Simulation summary

| crystal | space group | measured | method | E_form [eV per atom] |
|---|---|---|---|---|
| rhombohedral CuZn2ScS4 | R3m | - | r²SCAN | -1.16 |
| SnO2 | P2/m | SnO2 (rutile, P42/mnm): formation enthalpy = -138.8 kcal/mol | LDA | -1.88 |